Compound; Symmetry; Case; Theory; Remark; Result
(100) Ga5NAs4 surface; Imm2; t_film = 3.8 Å; PET-OMAD-S (machine-learned potential); -; surface energy σ 0.5 J/m²
Al16Ir7Ti6; Fm-3m; -; LAK; doubtful: it includes the strain energy of another functional's geometry; formation energy per atom -0.9 eV/atom
RhAsS; Pmn21; (100) surface, 9.1 Å film; r²SCAN; -; work function 5.1 eV
Zr2InAl; I4/mmm; Cd substituting for Al, 1 in 8; PBEsol; -; energy of substitution 0.4 eV
NiNb2Si2; Immm; neutral Ni-on-Nb antisite (NiNb), 35-atom cell, chemical potentials of the pure elements; PBEsol; -; formation enthalpy 2.3 eV
NiCrF6; R-3; -; SCAN+rVV10; -; largest local spin magnetic moment μ_spin 1.976 μ_B
Si2CN4; Pc; substitutional Cr on the Si site (CrSi), site fraction 1/8; SCAN; -; "net μ_spin per cell 2 μ_B; largest local spin magnetic moment μ_spin 1.838 μ_B"
TiPd5Si; P4/mmm; neutral Pd vacancy (11-fold site), 28-atom cell, from the pure elements; HSE06; doubtful: it includes the strain energy of another functional's geometry; formation enthalpy 2.5 eV
Ga5N2PAs2; Cm; neutral vacant As site (VAs) (site 2 of 2), supercell size: 30 atoms; r²SCAN; -; "mean outward NN displacement Δr around the defect -0.297 angstrom; largest displacement of a host atom 0.392 angstrom"
(11-20) Cu3Ca surface; R-3m; t_film = 4.1 Å; PBEsol; doubtful; density of states within about 0.2 eV of the Fermi energy 0.363 states/eV per atom
(100) TlSe-type GaInSe2 surface; -; t_film = 8.1 Å; r²SCAN; -; density of states within about 0.2 eV of the Fermi energy 0.123 states/eV per atom
(0001) Zn2IrGe surface; P63/mmc; t_film = 8.2 Å; PBEsol; -; density of states within about 0.2 eV of the Fermi energy 0.244 states/eV per atom
Zn4CdMgO6; Pm; substitutional In on the Mg site (InMg), site fraction 1/4; AK13; -; "calculated widest DOS gap near the Fermi level E_F 1.447 eV; calculated gap between the highest occupied and lowest unoccupied levels 0.000 eV"
InSb2Te4; R-3m; -; HSE03; -; density of states within about 0.2 eV of the Fermi energy 0.401 states/eV per atom
At2Br; C2; sheet, N = 4 layers; TASK; -; E_vac − E_CBM 4.9 eV
LuBiO4; P2/c; (001) surface, 10.8 Å film; rev-vdW-DF2; doubtful: it includes the strain energy of another functional's geometry; surface energy σ 1.2 J/m²
(110) RhLaGe surface; I41md; t_film = 7.6 Å; BEEF-vdW; doubtful: it includes the strain energy of another functional's geometry; surface energy σ 1.1 J/m²
(10-11) Al3Fe8 surface; R-3m; t_film = 6.9 Å; PBEsol; -; "average nearest-neighbor distance 2.365 angstrom; height difference between the highest and lowest nuclei in the film 6.464 angstrom; closest atom–atom distance 2.304 angstrom"
Ni2LiCo6Zr6; Immm; -; r²SCAN; -; mean atomic volume 15 Å³/atom
(010) VZr2CN2 surface; Imm2; t_film = 4.5 Å; PBEsol; -; density of states within about 0.2 eV of the Fermi energy 0.562 states/eV per atom
In2Ga13Al9N15P9; P31m; far pair; SevenNet-l3i5 (machine-learned potential); doubtful: the cells may differ in a second way, such as a distortion that only some of them made, so their differences needn't come from the stated change; binding energy E_b of the defect pair (negative for attraction) -0.152 eV
tin dioxide; -; substitutional In on the Sn site (InSn) in a sheet, site fraction 1/12; LDA; doubtful: it includes the strain energy of another functional's geometry; energy of substitution 2.6 eV
SnZrS4; C2/m; neutral vacant S site (VS) (next to 2 Sn and 1 Zr), 36-atom cell, chemical potentials of the pure elements; HSE06+D3(BJ); doubtful: it includes the strain energy of another functional's geometry; formation enthalpy 3.2 eV
W4V8Zr4C5N3; Fmm2; -; PBEsol; -; mean atomic volume 12 Å³/atom
V6RhCu; Pm-3; neutral Rh vacancy, 32-atom cell, from the pure elements; HSE06; doubtful: it includes the strain energy of another functional's geometry; formation enthalpy 5.0 eV
La2Fe2GeSi; P4mm; -; r²SCAN; -; "a-axis lattice constant 4.133 angstrom; c lattice constant 7.160 angstrom"
(11-20) AuKCl2 surface; P63/mmc; t_film = 7.4 Å; HSE06; -; E_vac − E_CBM 1.8 eV
(010) Mo2W3 surface; Fmmm; t_film = 6.7 Å; optB88-vdW; -; density of states within about 0.2 eV of the Fermi energy 0.901 states/eV per atom
NbSi4C5; I-4m2; -; r²SCAN; -; "a-axis lattice constant 3.125 angstrom; c lattice constant 22.79 angstrom"
CeSn; P63/mmc; (10-10) surface, 15.1 Å film; HSE06; -; calculated VBM–CBM gap 0.0 eV
In3Se2S2; R3m; substitutional N on the S site (NS) (site 1 of 2), site fraction 1/8; SG4; -; density of states within about 0.4 eV of the Fermi energy 0.237 states/eV per atom
Pd3Nb13; Amm2; substitutional Hf on the Nb site (HfNb) (site 5 of 7), site fraction 1/26; WC; doubtful: it includes the strain energy of another functional's geometry; energy of substitution -0.1 eV